HISS gives a (110) slab of Y5RhAu4 intermetallic (space group P4/mmm, tetragonal) (9.9 Å thick) (remark: doubtful) a density of states within about 0.2 eV of the Fermi level of 0.565 states/eV per atom. r2SCAN+D4 predicts that lanthanum indium telluride (La5InTe4) (space group I4/m, tetragonal) has a density of states within about 0.4 eV of the Fermi level of 0.489 states/eV per atom. r2SCAN+rVV10 gives Ta substituting for V in Ca2VN3 (space group Cmc21) (1 in 6) a substitution energy of -0.49 eV. PET-OMAD-S (machine-learned potential) predicts that Sc_Cd in CdCN2 (space group R-3m, rhombohedral) (1 out of 13) has a substitution energy of -4.84 eV. r²SCAN predicts that Zn substituting for Ga in Cr6GaGe (space group Pm-3) (1 in 4) has a substitution energy of 0.80 eV. GGA-PBEsol predicts that Sn substituting for As in BiAsSe (space group Pnma) (1 in 8) has a density of states within about 0.4 eV of the Fermi level of 0.196 states/eV per atom. GGA-PBEsol gives Ta_Zr in Zr2FePd9 intermetallic (space group P4/mmm, tetragonal) (1 out of 4) a substitution energy of 1.30 eV. LDA gives a (010) slab of ZnAl3 intermetallic (space group C2/m, monoclinic) (7.0 Å thick) (remark: doubtful: it includes the strain energy of another functional's geometry) a surface energy of 1.07 J/m2. optB86b-vdW gives the (110) surface of YTaN2O (space group Pmc21) (9.4 Å film) (remark: doubtful: it includes the strain energy of another functional's geometry) a surface energy of 1.65 J/m2. HSEsol gives a (001) slab of β-AlLiH4 (7.8 Å thick) a calculated smallest direct gap of 5.330 eV. LDA predicts that Cu_Zn (site 5 of 5) in Zn7MgSSe7 (space group Cm, monoclinic) (dopant: Cu, 14.3%) has a calculated widest gap near the Fermi level of 1.120 eV and a calculated gap between filled and empty levels of 0.000 eV. r²SCAN gives the (11-20) surface of BaTa2O6 (space group P-31m) (5.3 Å film) an electron affinity of 1.70 eV.